Q: What does r2SCAN+D3(BJ) give for Tl2O2ClBr [Pmm2]?
A: The calculated E$_g$^dir is 1.158 eV.

Q: What does r2SCAN meta-GGA give for monoclinic ScSbS$_2$ [#15]?
A: The D$_{calc}$ is 4.022 g/cc, the mean nearest-neighbor separation is 2.577 Å, the a-axis lattice constant is 16.57 Å, the lattice constant b is 3.627 Å, the cell parameter along the c axis is 6.397 Å and the cell angle beta (conventional cell) is 97.43 °.

Q: What does HSE06 hybrid DFT give for V5Ge [Cmmm] (+1.5% biaxial strain in the (100) plane)?
A: The N(E) within ~0.2 eV of E$_F$ is 0.484 states/eV per atom.

Q: What does r2SCAN meta-GGA give for In2Al4P5Sb [P3m1]?
A: The a-axis lattice constant is 4.050 Å, the cell parameter along the c axis is 19.89 Å, the D$_{calc}$ is 3.610 g/cc and the mean nearest-neighbor separation is 2.421 Å.

Q: What does mBJ give for rhombohedral CuGaTi$_2$O$_6$ [#146] ((10$\bar{1}$0) in-plane biaxial strain of -3.6%) (remark: doubtful)?
A: The electron effective mass is 3.81 m_e.

Q: What does AM05 give for cubic Ba$_2$CoOsO$_6$ [#225] (remark: not the ground state)?
A: The total magnetic moment per atom is 0.4 Bohr magnetons per atom.

Q: What does HSE06 hybrid DFT give for monoclinic BaYLiTe$_3$ [#11] (with the lattice vectors of BaYLiSe$_3$)?
A: The calculated E$_g$^dir is 1.022 eV and the m$_h$* (harmonic average over directions) is 0.461 m_e.

Task: estimate the HISS result for Sr2CdPBi [P21/m] (on the lattice of Sr2ZnPBi).
Answer: calculated band-gap energy 0.9 eV

Task: estimate the r2SCAN+D3(BJ)-ATM result for monoclinic Zr$_2$TaC$_2$ [#15].
Answer: atomic volume 15 Å³ per atom

Q: What does rev-vdW-DF2 give for orthorhombic AuS$_2$Cl [#20] (+1% [100] uniaxial strain)?
A: The atomic volume is 25 Å³ per atom.

Q: What does LDA (VWN) give for VS [F-43m]?
A: The total magnetic moment per atom is 1.1 Bohr magnetons per atom.

Task: estimate the DFT-LDA result for orthorhombic ScGeNO$_2$ [#74] (remark: doubtful: it includes the strain energy of another functional's geometry).
Answer: formation energy -2.0 eV atom⁻¹